DFT results

ωB97M-V/SMD//B3LYP-D4 predicts that the aqueous cleavage of the Si-O bond of Si(C(CH3)3)(CH3)2-OSiH3 (a cluster model of a silylated oxide or low-k film) by OH⁻ (3 extra explicit H2O, [etchant] = 1 M, associative pathway) (remark: this method missed its lab check; the change with temperature is unreliable) has a ΔG‡(80 °C, largest rise from reactants or any earlier minimum) of 98.1 kJ/mol and a base-10 logarithm of the per-bond Eyring rate in s⁻¹ at 80 °C and an etchant concentration of 1 mol L⁻¹ of -1.6.

detailed balance with unit sticking on optB88-vdW//rev-vdW-DF2 gives cyclo-[C(CHCH3)CHCHCHCH] on Al-terminated NiAl(100) (remark: the same calculation in rev-vdW-DF2 missed its lab check on binding energies) a log10 k_des(200 °C) in s⁻¹ of -16.7, a log10 k_des(300 °C) in s⁻¹ of -10.5 and a log10 k_des(400 °C) in s⁻¹ of -6.2.

hybrid DFT (HSE06) predicts that silicon-site beryllium adjacent to silicon-site magnesium in 4H-SiC in P63mc (4H polytype, charge 0, spin 1, on the hexagonal site of Si and the hexagonal site of Si, about C1 symmetry, nucleus: C with 4 Si at 1.88 to 1.90 Å, 2.91 Å from the atom with the most spin) (remark: may be spin-contaminated) has a smallest-magnitude principal value of the ¹³C hyperfine tensor of 0.34 MHz, an intermediate-magnitude principal value of the ¹³C hyperfine tensor of 1.07 MHz, a principal ¹³C hyperfine coupling constant of largest magnitude of 15.5 MHz and a core-polarization correction to the ¹³C Fermi-contact hyperfine coupling of -5.45 MHz.

DD-PBE0 on HSE06 geometries gives aluminum-site gold in wurtzite AlN (charge 0, spin 1, about C1 symmetry, nucleus: Al with 4 N at 1.88 to 1.90 Å, 3.12 Å from the atom with the most spin) an aluminum-27 nuclear quadrupole coupling eQV_zz/h of 3.20 MHz and a Voronoi spin population of the atom of 0.001 electrons.

harmonic transition-state theory on r²SCAN+rVV10//rev-vdW-DF2 predicts that the decomposition of HCOOH* to COOH* + H* over Rh(111) in the presence of coadsorbed cyclopentadienyl (Cp) at 1.9 nm⁻² (surface cell area 1.57 nm²) (remark: the same calculation in rev-vdW-DF2 missed its lab check on clean surfaces' barriers; any barrier to entering the layer is left out; the slab's lower magnetic state isn't used) has a log10 of the reactive uptake coefficient at 300 °C, excluding site blocking by the layer of -0.1.

DFT (r2SCAN) gives niobium diffusion along the (10-11)[1-210] symmetric tilt grain boundary in hexagonal close-packed ruthenium (remark: this method missed its lab check) a substitutional Nb energy relative to the most stable Nb site there of 0.00 eV and a substitutional niobium–ruthenium vacancy pair energy relative to the most stable niobium state there of 1.90 eV.

HISS gives interstitial O near the interface of SiO2 on Si0.5Ge0.5(001) strained to Si (7.0 Å into the Si0.5Ge0.5 from interface 2, bonded to 2 Si at charge 0, Fermi level at the VBM of Si0.5Ge0.5, against O2 molecules) (remark: one site in one model; not converged with the cell's size; not checked against measurements) a formation energy for a defect charge of 0 of -3.10 eV.

r²SCAN ΔSCF gives hafnium-site indium adjacent to a copper interstitial in monoclinic HfO2 (charge +2, atom: O with 1 Cu at 1.82 Å, 2 Hf at 2.15 to 2.22 Å and 1 In at 2.27 Å, 1.8 Å from the defect) (remark: such values missed their lab check; less sure, as charge may have moved towards the hole) an O 1s core-level shift relative to the same site in the perfect crystal of 1.05 eV, an O 1s core-level binding energy shift relative to the average over O sites in the perfect crystal of 0.80 eV and a core-hole screening component of the oxygen 1s XPS chemical shift vs. the same crystallographic site in the defect-free crystal of -0.62 eV.

DFT (r2SCAN) gives an O atom (bonded to 2 In and 1 Ga; 2.85 Å from the defect) at interstitial H (charge -1; as a hydroxyl; nearest metals Ga at 2.3 Å, Ga at 2.5 Å, In at 2.6 Å, Ga at 2.6 Å and In at 2.9 Å) in amorphous In-Ga oxide (In:Ga = 1:1) (remark: not checked against measurements; a learned potential made the glass; metals trap two of the electrons, and in HSE06 such forms are almost never as stable as charge +1; includes a lasting rearrangement of the glass; without the cell's charged background, about 0.2 eV higher per unit of positive charge; with the core hole its sign may differ) an initial-state O 1s core-level binding energy shift relative to the O average in the defect-free film of -0.61 eV and an initial-state O 1s core-level shift (CLS) from the same atom's binding energy in the pristine structure of -0.07 eV.

RPBE predicts that O on Se's site next to a vacancy of W in 2H-WSe2 in P63/mmc (2H polytype, at the measured lattice, charge -1, Cs symmetry, local vibrational mode: the 3rd highest of 4) (remark: the ground state's spin is unsure; may lie within the host's longitudinal optical band) has a harmonic vibrational frequency of 296 cm⁻¹.

HSE06-D3(BJ)//r²SCAN+rVV10 gives the reaction Ta-O-H* + SiH3(NiPr2) → Ta-O-SiH3* + HNiPr2 (next cycle's ligand exchange; following O-H* + TaCl5 → O-TaCl4* + HCl and then O-TaCl4* + H2O → O-TaCl3(OH)* + HCl and then O-TaCl3(OH)* + H2O → O-TaCl2(OH)2* + HCl and then O-TaCl2(OH)2* + H2O → O-TaCl(OH)3* + HCl and then O-TaCl(OH)3* + H2O → O-Ta(OH)4* + HCl; the grafted Ta is bonded to one O and one OH of the surface) on α-cristobalite SiO2(101) with 4.9 single silanols per nm² (1.63 nm² cell) (remark: the saddle covers only a later part of the step) a computed transition-state bandgap of the thin slab with surface states included of 6.70 eV.

DFT (r2SCAN) predicts that Ga_Zn-doped Zn2SnO4 (P4122) at 6.25% site fraction, 1.5×10²¹ Ga/cm³ (periodically repeated neutral dopants, site with 6 O neighbors and point symmetry 2, r2SCAN lattice constants of the pristine host, no SOC) (remark: not checked against measurements; another form is close in energy, and other methods may prefer it) has a height of the Fermi level above the conduction band bottom of 1.387 eV.